We ran transition-state theory on r2SCAN+rVV10 (no better than guessing on published processes) on the initial uptake of tetraisopropoxohafnium with no inhibitor on bare Cu(111) versus amorphous Ta2O5 with 4.7 OH per nm² (precursor at 10 Pa) (remark: this method missed its lab check on sticking probabilities; first steps on ideal surfaces, not a film's selectivity; one patch of a glass that a learned potential made; the slab has a lower form; this approach missed its lab check on selectivity; uptake on Cu(111) may be too high; uptake on Ta2O5 may be too high) and found that its base-10 logarithm of the uptake rate on Cu(111) relative to Ta2O5 at 350 °C is 0.0.